Simulation summary

We ran rev-vdW-DF2 on the Cl_Se substitution with a neighbouring V_Se on the far side of free-standing 1L 2H-WSe2 (remark: a lower bound, as the guest's own compounds aren't counted; not checked against measurements) and found that its defect formation energy in the neutral charge state, W-rich limit, Cl2 gas as the Cl reservoir is 1.62 eV and its defect formation energy in the neutral charge state, Se-rich limit, Cl2 gas as the Cl reservoir is 3.10 eV.
We ran r²SCAN+rVV10 on substitutional C on the O site in freestanding SnO monolayer (remark: not checked against measurements) and found that its formation energy when neutral (from graphite and O2 gas) is 7.01 eV.
We ran rev-vdW-DF2 on substitutional Al on the N site (Al_N) in freestanding monolayer h-BN (remark: the same atoms are lower as another defect; depends on the cell's size; not checked against measurements) and found that its formation energy when neutral (from fcc Al and N2 gas) is 8.70 eV.
We ran r²SCAN+rVV10 on substitutional defect P_S in an unsupported 2H-MoS2 sheet one monolayer thick (remark: not checked against measurements) and found that its formation energy when neutral (from black P and α-S) is 2.07 eV.
We ran rev-vdW-DF2 on CN on S's site in free-standing monolayer 2H-WS2 (remark: not checked against measurements) and found that its formation energy when neutral (from graphite, N2 gas and α-S) is 3.68 eV.
We ran rev-vdW-DF2 on an isolated F adatom on free-standing single-layer antimonene (β phase) (remark: not checked against measurements) and found that its E_form (neutral, from F2 gas) is -2.26 eV.
We ran rev-vdW-DF2 on substitutional vanadium at the Mo site with an adjacent H adatom in free-standing monolayer 2H-MoTe2 (remark: the same atoms are lower as another defect; a lower bound, as the guest's own compounds aren't counted; not checked against measurements) and found that its neutral defect formation energy under Mo-rich conditions (V referenced to bcc V, H to H2 gas) is 0.63 eV and its neutral defect formation energy under Te-rich conditions (V referenced to bcc V, H to H2 gas) is 0.10 eV.
When substitutional Be on the In site in freestanding InSe monolayer is calculated with rev-vdW-DF2 (remark: not checked against measurements), the formation energy when neutral (from hcp Be and solid In) is 0.73 eV.
When substitutional Bi on the Ga site in freestanding GaS monolayer is calculated with rev-vdW-DF2 (remark: a lower bound, as the guest's own compounds aren't counted; not checked against measurements), the E_f(q = 0), Ga-rich, μ_Bi = μ(solid Bi) is 2.30 eV and the E_f(q = 0), S-rich, μ_Bi = μ(solid Bi) is 1.02 eV.
When interstitial N inside the layer in free-standing monolayer 2H-MoSe2 is calculated with HSE06 (remark: the same atoms are lower as another defect; not checked against measurements), the E_form (neutral, from N2 gas) is 3.37 eV.
When free-standing puckered GeS ML with N at one S site is calculated with r²SCAN+rVV10 (remark: a lower bound, as the guest's own compounds aren't counted; not checked against measurements), the defect formation energy in the neutral charge state, Ge-rich limit, N2 gas as the N reservoir is 1.57 eV and the defect formation energy in the neutral charge state, S-rich limit, N2 gas as the N reservoir is 1.89 eV.